Computed values

compound	symmetry	method	remark	energy of mixing from Na3Sb and Li3Sb in the P63/mmc structure [meV/atom]
hexagonal Na3Li3Sb2	P-6m2	PET-OMAD-S (machine-learned potential)	doubtful: the cell and its end members may not have kept one structure	59.29